Calculated properties

Within DFT (r2SCAN), Sb on Zn's site in zinc-blende ZnSe (F-43m) (charge +1) is found to have an on-site force constant of Sb (in any direction) of 7.6 eV/Å².